{"compound": "Ni12SiSb3", "space_group": "P4/mmm", "method": "r2SCAN meta-GGA", "ħω_p [eV]": 3.19, "root-mean-square Fermi velocity [×10⁵ m/s]": 2.42, "ρ_0λ product [×10⁻¹⁶ Ω m²]": 13.2, "smallest principal plasma frequency [eV]": 2.70, "maximum plasma energy ħω_p [eV]": 3.41, "ρλ along the most favorable axis [×10⁻¹⁶ Ω m²]": 11.4}
{"compound": "intermetallic MoNi5Cu2", "space_group": "I4/mmm", "method": "r2SCAN meta-GGA", "real part of the dielectric function at 633 nm": -12, "imaginary part of the dielectric function at 633 nm": 37}
{"compound": "barium nickel phosphide (BaNi10P6)", "space_group": "Cmce", "method": "r2SCAN meta-GGA", "computed band gap E_g [eV]": 0.0}
{"compound": "C8H5NO2", "space_group": "P-1", "method": "r2SCAN + SOC", "valence-band spin splitting [meV]": 0.00, "spin-splitting parameter α of the valence band [eV Å]": 0.00, "spin splitting of the conduction band [meV]": 0.00, "conduction-band spin-splitting coefficient α [eV Å]": 0.00}
{"compound": "Hf4Ru3Pd", "space_group": "Pmmm", "method": "r2SCAN meta-GGA", "L* value": 73, "CIELAB a*": 0.00, "colour coordinate b*": 4, "CIELAB chroma C*": 4}
{"compound": "yttrium hafnium nitride (Y2HfN3)", "space_group": "I4/mmm", "method": "r2SCAN meta-GGA", "formation energy from the elements [eV atom⁻¹]": -1.9}
{"compound": "Ir2SnSi2", "space_group": "I4/mmm", "method": "r2SCAN meta-GGA", "formation energy from the elements [eV atom⁻¹]": -0.5}
{"compound": "lead indium titanium bromide (PbInTiBr6)", "space_group": "P1", "method": "HSE06 hybrid DFT", "maximum magnitude of the atomic-sphere moment μ(Ti) [Bohr magnetons]": 0.86}